formula	space group	system	theory	remark	result
Ge3Si5	P-4m2	Al substituting for Si (next to 2 Ge and 2 Si), 1 in 20	r²SCAN	-	substitution energy E$_{sub}$ 0.6 eV
ZnCu$_2$I$_4$	P$\bar{4}$2m	neutral Cu self-interstitial, 28-atom simulation cell	r²SCAN+D3(BJ)	-	net spin magnetic moment per cell 1 Bohr magnetons; maximum spin magnetic moment on a single atom 0.150 Bohr magnetons
NiCl2	P63mc	sheet, 2 layers	TASK	doubtful	hole effective mass (harmonic mean over directions) 0.920 m_0
CrInScF$_6$	C2	neutral F self-interstitial, 27-atom cell, chemical potentials of the pure elements	HSE	-	E$_{form}$ -3.3 eV
HPbOI	C2/m	freestanding sheet, 3 monolayers	HSE	-	calculated E$_{gap}$ 2.9 eV
VPd	P4/nmm	-	r²SCAN+D3(BJ)+SOC	-	electronic DOS in a window of about ±0.2 eV centered on the Fermi energy 0.962 states/eV per atom
W$_2$Nb$_2$O$_{11}$	R$\bar{3}$m	freestanding sheet, layer number N = 1	HSEsol	-	electron affinity (EA) 6.4 eV
NiZrB$_4$ (010) surface	Cmmm	film thickness 9.1 Å	r²SCAN	-	work function φ 4.3 eV
Zn$_2$NiSc$_3$ (010) surface	Cmmm	film thickness 13.7 Å	HSE	-	work function φ 3.9 eV
NiV$_2$Si$_2$ (001) surface	C2/m	film thickness 22.8 Å	GGA-PBEsol	-	work function φ 4.3 eV
AlFe$_3$Y$_2$ (10$\bar{1}$0) surface	P6$_3$/mmc	film thickness 4.5 Å	MACE-MPA-0 (machine-learned potential)	-	surface energy γ 1.1 J/m²
Heusler Co$_2$MnSi	-	Zn dopant on a Co site, site fraction 1/16	r²SCAN	-	substitution energy E$_{sub}$ 1.8 eV
Ca2MgWO6	P21/c	(010) surface, 8.3 Å film	GAM	-	electron affinity (EA) 3.2 eV
ZnRh$_2$Ta (100) surface	I4/mmm	film thickness 4.1 Å	HSE	-	work function φ 4.6 eV
CuNb2O6	P-1	Au substituting for Cu, 1 in 4	r²SCAN	not the ground state	substitution energy E$_{sub}$ 1.9 eV
U2S3OCl4	R3m	-	MACE-MPA-0+D3(BJ) (machine-learned potential)	doubtful: the cell and its end members may not have kept one structure	UO$_2$Cl$_2$–US$_2$Cl$_2$ mixing energy (R$\bar{3}$m endmembers as reference) 9.437 meV/atom
MoTiN$_2$	P6$_3$/mmc	neutral Mo vacancy, 32-atom cell, chemical potentials of the pure elements	r²SCAN	-	E$_{form}$ 2.4 eV
GaTaHfC	P$\bar{3}$m1	-	GGA-PBEsol	-	electronic DOS in a window of about ±0.4 eV centered on the Fermi energy 0.311 states/eV per atom
Ti₂WMoTe₈	P-6m2	neutral Te on the W site, cell size N_atoms = 48	r²SCAN+SOC	-	electronic DOS in a window of about ±0.4 eV centered on the Fermi energy 0.422 states/eV per atom
Cu$_4$Y (001) surface	I4/mmm	film thickness 4.4 Å	GGA-PBEsol	-	surface energy γ 1.3 J/m²
In$_3$AsS$_3$ (010) surface	Cm	film thickness 8.1 Å	HSE	-	E$_{vac}$ − E$_{VBM}$ 6.5 eV
WSSe	Pm	sheet, 4 layers	r²SCAN+D3(BJ)	-	cleavage energy E$_{cl}$ 0.5 J/m²
CuAg$_2$Mg (100) surface	I4/mmm	film thickness 6.0 Å	HSE03	-	work function φ 4.1 eV
In$_2$NiIrMg$_4$	P$\bar{6}$m2	-	HSE	-	ΔE$_f$ -0.3 eV per atom